Formula	Symmetry	Theory	Result
HfVO4	C2/m	r2SCAN+U	mean linear thermal expansion at 300 K in the full quasi-harmonic approximation by r2SCAN+U 1.8 10⁻⁶/K; share of the positive part of the expansion at 300 K that modes with a negative Grüneisen parameter cancel, by r2SCAN+U 54 %
wolframite-type MnMoO4	P2/c	r2SCAN+U	mean linear thermal expansion at 300 K in the full quasi-harmonic approximation by r2SCAN+U 9.6 10⁻⁶/K; share of the positive part of the expansion at 300 K that modes with a negative Grüneisen parameter cancel, by r2SCAN+U 0.00 %
rhombohedral MgGaTi(PO$_{4}$)$_{3}$	R3c	r2SCAN+U	mean linear thermal expansion at 300 K in the full quasi-harmonic approximation by r2SCAN+U 3.4 10⁻⁶/K; share of the positive part of the expansion at 300 K that modes with a negative Grüneisen parameter cancel, by r2SCAN+U 30 %; lowest thermal expansion in any direction at 300 K by r2SCAN+U 0.5 10⁻⁶/K; highest thermal expansion in any direction at 300 K by r2SCAN+U 9.0 10⁻⁶/K